{"formula": "bare Si(100), with buckled dimers (p(2×2))", "case": "reaction Si2H6 → SiH2(SiH3)* + H*, 1.18 nm² cell", "xc": "r2SCAN+rVV10", "remark": "this method missed its lab check on barriers; a lower path may exist", "transition-state energy relative to the adsorbed state [eV]": 0.12, "apparent activation energy relative to the separated reactants [eV]": -0.51}
{"formula": "amorphous SiO2 with 4.1 OH/nm²", "case": "reaction Al(iBu)3 → AlC8H18* + C4H9* (Al(iBu)3 = triisobutylaluminium), in-plane cell area 1.45 nm²", "xc": "optB88-vdW//r2SCAN+rVV10", "remark": "r2SCAN+rVV10 missed its lab check on barriers; one patch of a glass that a learned potential made; the slab has a lower form", "transition-state energy relative to the adsorbed state [eV]": 1.23, "apparent activation energy relative to the separated reactants [eV]": -0.44}